DFT results

When BaAu2O2 (I41/amd, #141) is calculated with DFT-r2SCAN, the density is 9.76 g/cm^3, the formation energy ΔEcp relative to the most competing phases is 73 meV per atom and the E_coh per atom is 4.16 eV/atom.
We ran r2SCAN+U on Ba2CuO3 (Cmcm, #63) and found that its density is 6.29 g/cm^3 and its formation energy ΔEcp relative to the most competing phases is 70 meV per atom.
We ran DFT-r2SCAN on gadolinium titanate (Fd-3m, #227) and found that its density is 6.58 g/cm^3, its formation energy ΔEcp relative to the most competing phases is -7 meV per atom and its E_coh per atom is 6.98 eV/atom. When Gd2Ti2O7 (Fd-3m) is measured, the density is 6660 kg/m³, or 6.66 g/cm³.
We ran r2SCAN+rVV10 on CsLiBe2I3BrCl2 (P1, #1) and found that its density is 3.73 g/cm^3 and its E_coh per atom is 3.26 eV/atom.
We ran vdW-DF3-opt2 on BHS (R3m, #160) and found that its density is 1.94 g/cm^3 and its formation energy ΔEcp relative to the most competing phases is 36 meV per atom.
When Zn2Pt2SnO8 (P-1, #2) (without spin polarization) is calculated with DFT-r2SCAN, the density is 8.16 g/cm^3 and the E_coh per atom is 4.28 eV/atom.
We ran r2SCAN+U on Mg30ZnCrO32 (P4/mmm, #123) and found that its density is 3.77 g/cm^3 and its formation energy ΔEcp relative to the most competing phases is 27 meV per atom.
We ran DFT-r2SCAN on Ba3GaS4Cl (Pnma, #62) and found that its density is 4.26 g/cm^3, its formation energy ΔEcp relative to the most competing phases is -33 meV per atom and its E_coh per atom is 4.60 eV/atom.
We ran r2SCAN+rVV10 on Li4ZnP2 (R3m, #160) and found that its density is 2.63 g/cm^3, its formation energy ΔEcp relative to the most competing phases is 24 meV per atom and its E_coh per atom is 2.88 eV/atom.
When Mg2Be4CO4 (I4/mmm, #139) is calculated with DFT-r2SCAN, the density is 2.97 g/cm^3, the formation energy ΔEcp relative to the most competing phases is 256 meV per atom and the E_coh per atom is 5.40 eV/atom.
We ran DFT-r2SCAN on CaAl2CO2 (P-3m1, #164) and found that its density is 3.11 g/cm^3, its formation energy ΔEcp relative to the most competing phases is 87 meV per atom and its E_coh per atom is 5.77 eV/atom.
We ran DFT-PBEsol on Ti6Os5Cd (P4/mmm, #123) and found that its density is 12.51 g/cm^3 and its total density of states (TDOS) at EF is 0.43 per eV per atom.
We ran r2SCAN+rVV10 on Na2H (Ibam) and found that its density is 0.98 g/cm^3, its formation energy ΔEcp relative to the most competing phases is 181 meV per atom, its E_coh per atom is 1.55 eV/atom and its total density of states (TDOS) at EF is 0.24 per eV per atom.
We ran r2SCAN+U on Bi2CoMnO6 (C2/c, #15) and found that its density is 8.74 g/cm^3 and its formation energy ΔEcp relative to the most competing phases is 22 meV per atom.
We ran DFT-r2SCAN on LiMoN2 (R3m) and found that its density is 5.62 g/cm^3, its formation energy ΔEcp relative to the most competing phases is 133 meV per atom and its total density of states (TDOS) at EF is 0.59 per eV per atom.
When DyHgGa (P63mc) is calculated with DFT-PBEsol, the density is 11.21 g/cm^3 and the total density of states (TDOS) at EF is 0.14 per eV per atom.
When YTiO3 (Cc, #9) is calculated with r2SCAN+U, the density is 4.81 g/cm^3 and the formation energy ΔEcp relative to the most competing phases is 43 meV per atom.
We ran DFT-r2SCAN on HoTaB4 (P6/mmm, #191) and found that its density is 10.55 g/cm^3, its formation energy ΔEcp relative to the most competing phases is -82 meV per atom and its total density of states (TDOS) at EF is 0.14 per eV per atom.
When AgZn2Al (R-3m, #166) is calculated with DFT-PBEsol, the density is 7.21 g/cm^3, the formation energy ΔEcp relative to the most competing phases is 39 meV per atom and the total density of states (TDOS) at EF is 0.27 per eV per atom.
We ran DFT-r2SCAN on wurtzite beryllium telluride (P63mc, #186) and found that its density is 5.01 g/cm^3, its formation energy ΔEcp relative to the most competing phases is 6 meV per atom and its E_coh per atom is 3.49 eV/atom. In the lab, BeTe (F-43m) shows a cohesive energy of 661 kJ/mol (heats of formation). In the lab, BeTe (zincblende, F-43m) shows a density of 5.09 g/cm³ (calculated (X-ray) density).
We ran DFT-r2SCAN on La2Pd11Ga3Th4O10 (Cmce, #64) and found that its density is 9.65 g/cm^3, its formation energy ΔEcp relative to the most competing phases is 55 meV per atom, its E_coh per atom is 6.10 eV/atom and its total density of states (TDOS) at EF is 0.33 per eV per atom.
When K2CuNpO6 (I4/m) is calculated with r2SCAN+U, the density is 5.57 g/cm^3.
When iridium monoboride (F-43m, #216) is calculated with DFT-r2SCAN, the density is 13.04 g/cm^3, the formation energy ΔEcp relative to the most competing phases is 264 meV per atom and the E_coh per atom is 6.65 eV/atom.
When Ba3SrSc2Ta2O12 (Pn-3m, #224) is calculated with DFT-r2SCAN, the density is 6.88 g/cm^3, the formation energy ΔEcp relative to the most competing phases is 7 meV per atom and the E_coh per atom is 6.79 eV/atom.
We ran r2SCAN+U on NaFePtO4 (P2/m, #10) and found that its density is 6.40 g/cm^3 and its formation energy ΔEcp relative to the most competing phases is 0 meV per atom.
When YRu3B2 (P6/mmm, #191) is calculated with DFT-r2SCAN, the density is 8.76 g/cm^3, the formation energy ΔEcp relative to the most competing phases is 9 meV per atom, the E_coh per atom is 6.40 eV/atom and the total density of states (TDOS) at EF is 0.60 per eV per atom.
We ran r2SCAN+rVV10 on K3Cu3P2 (R-3m, #166) and found that its density is 3.40 g/cm^3, its formation energy ΔEcp relative to the most competing phases is -40 meV per atom and its E_coh per atom is 3.18 eV/atom.
We ran r2SCAN+U on MgFeTi4O10 (Amm2, #38) and found that its density is 3.89 g/cm^3 and its formation energy ΔEcp relative to the most competing phases is 1 meV per atom. Experiment gives Mg0.5Fe0.5Ti2O5 (alloy, pseudobrookite, Cmcm) a density of 3.904 g/cm³ (X-ray).
We ran DFT-r2SCAN on RbKHfTaON3 (Pbca, #61) and found that its density is 5.92 g/cm^3, its formation energy ΔEcp relative to the most competing phases is 63 meV per atom and its E_coh per atom is 5.72 eV/atom.
When Lu2W3O12 (Pm) is calculated with DFT-r2SCAN, the density is 4.61 g/cm^3.
We ran DFT-r2SCAN on Fe2Ir3Sn (P-3m1, #164) and found that its density is 15.20 g/cm^3, its formation energy ΔEcp relative to the most competing phases is 149 meV per atom, its E_coh per atom is 5.73 eV/atom and its total density of states (TDOS) at EF is 0.72 per eV per atom.
We ran r2SCAN+rVV10 on PtTe (R-3m) and found that its density is 11.66 g/cm^3, its formation energy ΔEcp relative to the most competing phases is -9 meV per atom, its E_coh per atom is 4.64 eV/atom and its total density of states (TDOS) at EF is 0.44 per eV per atom.